A Ni_Co center (8-fold site) in monoclinic CoFe (C2/m, monoclinic) (8.33% Ni doping) was studied in DFT-PBE, where its lattice constant a equals 9.021 Å, its unit-cell parameter b equals 2.832 Å, its c-axis length equals 8.065 Å, its avg. dopant–NN distance (8 neighbors) equals 2.476 Å and its relative change in mean atomic volume equals 0.047 %.
Within DFT (LDA), a V_La^{0} center in rock-salt LaSb (La-rich environment, 32 atoms per supercell) is found to have a defect formation energy of 5.70 eV.
Within MACE-MPA-0 (machine-learned potential), the orthorhombic LiSi2N3 (110) surface (Cmc2_1, orthorhombic) (thickness t = 9.2 Å) is found to have a surface formation energy of 1.78 J m-2.
Within PET-MAD-S 1.6 (machine-learned potential), orthorhombic Li3AgPd2H4 (Amm2, orthorhombic) is found to have a formation enthalpy of -0.32 eV/atom.